Computed values

Within HSE06@PBE, Cs1 Ge2 I6 Rb1 (space group P4/mmm) is found to have a calculated band gap of 0.69 eV. Within PBEsol, Bi1 Pt1 Sr1 (space group P-6m2) (2 GPa) is found to have a lattice parameter along the a axis of 4.712 Å, a unit cell dimension c of 4.004 Å, a density of 10.60 g/cm³, an average distance from each atom to its closest neighbor of 2.940 Å and an average distance from the Sr site to its 12 nearest neighbors of 3.378 Å. Within PBEsol, Li2AgCl3 (space group Immm) (+2.4% biaxial strain in the (100) plane, other dimensions held) is found to have an average distance from each atom to its closest neighbor of 2.584 Å, a shortest Li–X distance (X in the first shell) of 2.542 Å and a largest Li–ligand distance in the first coordination shell of 2.685 Å. Within PET-MAD-S 1.6 (machine-learned potential), ordered Sn0.25Si0.75 (space group P3m1) is found to have a min. optical phonon freq. at Γ (imag. as negative) of 81.30 1/cm. S4 Sn1 Zr1 (space group P2/m) (-2% uniaxial deformation along [001]) was studied in PBE+D3(BJ), where its E(ε) − E(0) equals 2.305 meV atom⁻¹ and its uniaxial stress σ (positive in tension) equals -1.687 GPa. Fe4 Ni7 Pt5 (space group P-4m2) (under +4.5% shear between [100] and [001]) was studied in EAM (force field), where its E(ε) − E(0) equals 6.853 meV atom⁻¹ and its shear stress equals 4.122 GPa. ordered Mg0.75Zn0.25O (space group P4/mmm) (uniaxial strain ∥ [001]: -4.5%, transverse dimensions constant) was studied in LDA, where its min. optical phonon freq. at Γ (imag. as negative) equals 152.5 1/cm, its relative permittivity ε_r (electronic contribution, averaged over directions) equals 3.488, its zero-frequency electronic refractive index (directional average) equals 1.868 and its optical birefringence (extraordinary minus ordinary) equals -0.057. hcp Ge was studied in r²SCAN, where its DOS within ~0.2 eV of E_F equals 0.403 states/eV per atom. Within WC, HfZr2N3 (space group I4/mmm) is found to have a DOS within ~0.2 eV of E_F of 0.317 states/eV per atom. Within r²SCAN, ordered Zr0.5Ti0.5N (space group R-3m) is found to have a DOS within ~0.2 eV of E_F of 0.393 states/eV per atom and a ΔE relative to P3m1 of -1.87 meV atom⁻¹. Pd1 Pt1 Zn2 (space group Pmmm) (under biaxial strain of +1% in the (001) plane) was studied in PET-OMAD-S (machine-learned potential), where its average volume per atom equals 14.0 Å^3/atom. Ge3Si3N8 (space group C2) (on the lattice of Zr3Si3N8) was studied in GLLB-SC (remark: doubtful), where its reciprocal of the direction-averaged inverse hole effective mass equals 1.582 m_0. Cs2HfWCl6 (space group P-3m1) was studied in PBE (remark: without LO-TO splitting), where its highest phonon wavenumber at q = 0 (without LO–TO splitting) equals 262 1/cm. LuNbSe6 (space group Pm) (at 3 GPa) was studied in PBE+D3(BJ), where its lattice parameter along the a axis equals 5.221 Å, its lattice parameter b equals 3.510 Å, its unit cell dimension c equals 9.215 Å, its density equals 7.335 g/cm³, its average distance from each atom to its closest neighbor equals 2.595 Å and its shortest Se–X distance (X in the first shell) equals 2.452 Å. Within PBE, Ge1 Ni2 Si3 Ti2 (space group Pm) is found to have a DOS within ~0.2 eV of E_F of 0.626 states/eV per atom. Within LDA, Mo2 Se8 Ta1 W1 (space group Cm) (+1.5% uniaxial deformation along [010]) is found to have an average volume per atom of 20.0 Å^3/atom. ordered MnTe0.5Se0.5 (space group R-3m) (under +3% shear between [11-20] and [0001]) was studied in MACE-MPA-0 (machine-learned potential), where its E(ε) − E(0) equals 1.951 meV atom⁻¹ and its shear stress equals 0.948 GPa. C5 Sn6 (space group C2/m) was studied in revPBE, where its DOS within ~0.4 eV of E_F equals 0.290 states/eV per atom. A sheet of Ga4SeS3 (-1.6% uniaxial strain in its plane, at right angles to a shortest lattice vector) was studied in PBEsol, where its CBM effective mass equals 0.28 m_0. Al1 N2 Y1 (space group P3m1) was studied in PBE, where its calculated band gap equals 1.73 eV. Within PBEsol, O9 Pb3 Ti2 Zr1 (space group Pm) (under biaxial strain of +1.2% in the (001) plane) (remark: doubtful) is found to have a CBM effective mass of 0.98 m_0. TaCrN2 (space group Imm2) was studied in MACE-MPA-0 (machine-learned potential), where its min. optical phonon freq. at Γ (imag. as negative) equals 170.7 1/cm. Within PBEsol, Ba1 O9 Sr2 Zr3 (space group P-3m1) is found to have an average volume per atom of 14.3 Å^3/atom. CaAgCoAs2 (space group I-4m2) was studied in PBEsol, where its net magnetic moment μ equals 0.00 μ_B/atom.